Simulation summary

## self-trapped holes (a peroxide at charge +2) in amorphous Ga-Zn oxide (Ga:Zn = 1:1), charge +2, as a peroxide ion, with O bonded to Ga at 1.86 Å, Zn at 1.95 Å, and O bonded to Zn at 2.00 Å, Zn at 2.02 Å
r2SCAN meta-GGA results
remark: a learned potential made the glass
O-O bond length: 1.495 Å
highest harmonic wavenumber of the defect's atoms, with the host held: 848 cm-1
mean Bader charge of that O: -0.70 e